Computed values

rhombohedral strontium subnitride (Sr2N) in R-3m, r2SCAN-optimized geometry; r2SCAN (remark: without dispersion, so weakly bound layers or chains may lie too far apart); ρλ along the a axis at constant λ: 26.1 ×10⁻¹⁶ Ω m²; ρ₀λ product along c (constant mean free path approximation): 281 ×10⁻¹⁶ Ω m²; ρ_0λ from the directionally averaged conductivity in the constant-mean-free-path approximation: 37.4 ×10⁻¹⁶ Ω m²